Calculated properties

compound, symmetry, theory, fixed-lattice temperature coefficient of the bandgap dE_g/dT around 300 K using r2SCAN phonons [meV/K]
antiperovskite Li₃OBr, "Pm3̄m, no. 221", r²SCAN, -0.508